compound, case, functional, remark, E(solute at its as-cleaved free-surface site) − E(solute on a substitutional site in bulk Mo) [eV]
Ir at the Σ19 (116)[1-10] STGB in bcc Mo, 0.61 nm² per solute atom, r2SCAN, not checked against measurements, -1.23